{"compound": "AsBa2K2P", "space_group": "P-4m2, no. 115", "method": "r²SCAN+D3(BJ)", "static dielectric constant": 9.6}